{"compound": "W2TiVS5Te3", "space_group": "Cm, No. 8", "method": "PBE+D3(BJ)", "energy of mixing from W2V2S5Te3 and W2Ti2S5Te3 in the Cm structure [meV/atom]": 3.336}